Simulation summary

BiCrSb14Te24 [Cm], gap: HSE06, wavelength: 589, thickness: 500 | an independent-particle absorption spectrum (r2SCAN+rVV10, shifted to HSE06's gap) | theoretical optical absorption edge minus bandgap 0.27 eV | refractive index n (λ = 589 nm) 5.90 | birefringence at 589 nm 1.721
HfSiO4 [I4_1/amd], gap: HSE06, wavelength: 193, thickness: 500 | an independent-particle absorption spectrum (r2SCAN, shifted to HSE06's gap) | theoretical optical absorption edge minus bandgap 0.39 eV | refractive index n (λ = 193 nm) 2.16 | birefringence at 193 nm 0.052
Nd2PdO4 [Cmce], gap: HSE06, wavelength: 589, thickness: 500 | an independent-particle absorption spectrum (r2SCAN, shifted to HSE06's gap) (remark: 4f levels left out) | theoretical optical absorption edge minus bandgap 0.81 eV | refractive index n (λ = 589 nm) 2.88 | birefringence at 589 nm 1.074
K2Se2O7 [C2/c], gap: G0W0, wavelength: 589, thickness: 500 | an independent-particle absorption spectrum (r2SCAN+rVV10, shifted to G0W0's gap) | theoretical optical absorption edge minus bandgap 0.53 eV | refractive index n (λ = 589 nm) 1.61 | birefringence at 589 nm 0.017
Cu8InGa7O16 [P1], gap: HSE06, wavelength: 589, thickness: 500 | an independent-particle absorption spectrum (r2SCAN, shifted to HSE06's gap) | theoretical optical absorption edge minus bandgap 0.02 eV | refractive index n (λ = 589 nm) 1.98 | birefringence at 589 nm 0.727
PdSeO3 [C2/m], gap: HSE06, wavelength: 589, thickness: 500 | an independent-particle absorption spectrum (r2SCAN+rVV10, shifted to HSE06's gap) | theoretical optical absorption edge minus bandgap 0.78 eV | refractive index n (λ = 589 nm) 2.27 | birefringence at 589 nm 0.347
Sr3GaN3 [P6_3/m], gap: HSE06, wavelength: 589, thickness: 500 | an independent-particle absorption spectrum (r2SCAN, shifted to HSE06's gap) | theoretical optical absorption edge minus bandgap 0.32 eV | refractive index n (λ = 589 nm) 2.72 | birefringence at 589 nm 0.631
In3AlO6 [R-3], gap: HSE06, wavelength: 589, thickness: 500 | an independent-particle absorption spectrum (r2SCAN+rVV10, shifted to HSE06's gap) | theoretical optical absorption edge minus bandgap 0.53 eV | refractive index n (λ = 589 nm) 1.97 | birefringence at 589 nm 0.015
Co15Sn(CO3)16 [R-3], gap: HSE06, wavelength: 589, thickness: 500 | an independent-particle absorption spectrum (r2SCAN+U, shifted to HSE06's gap) | theoretical optical absorption edge minus bandgap 0.13 eV | refractive index n (λ = 589 nm) 1.87 | birefringence at 589 nm 0.238
wolframite-type ScNbO4 [P2/c], gap: G0W0, wavelength: 589, thickness: 500 | an independent-particle absorption spectrum (r2SCAN, shifted to G0W0's gap) | theoretical optical absorption edge minus bandgap 0.10 eV | refractive index n (λ = 589 nm) 2.17 | birefringence at 589 nm 0.111
perovskite CdSnO3, gap: HSE06, wavelength: 589, thickness: 500 | an independent-particle absorption spectrum (r2SCAN, shifted to HSE06's gap) | theoretical optical absorption edge minus bandgap 0.72 eV | refractive index n (λ = 589 nm) 2.10 | birefringence at 589 nm 0.005
Ba8LaCr7F40 [P1], gap: own, wavelength: 589, thickness: 500 | r2SCAN+U | theoretical optical absorption edge minus bandgap 1.23 eV | theoretical Kane energy at the minimum direct band gap 0.00 eV | refractive index n (λ = 589 nm) 1.64 | birefringence at 589 nm 0.021